Simulation summary

RPBE on r2SCAN+rVV10 geometries predicts that a shorted capacitor of wurtzite AlN (0001) between TiN(110) electrodes (8 cation planes thick, rock-salt TiN strained to fit the film, abrupt single-domain model) (remark: not checked against measurements; the electrode is strained by up to 6.0%) has an out-of-plane electric field E_film (negative if opposed to the polarization P) of -7.9 MV/cm.
r2SCAN+rVV10 gives a CoAl(110)/FE-HfO2(001) (Pca2_1)/CoAl(110) junction at zero bias (short circuit) (thickness 8 cation planes, CsCl-structured CoAl strained in plane to the ferroelectric, atomically sharp interfaces, monodomain, polarization with respect to the cubic fluorite phase) (remark: not checked against measurements; the electrode is strained by up to 7.3%) an out-of-plane electric field E_film (negative if opposed to the polarization P) of 5.4 MV/cm.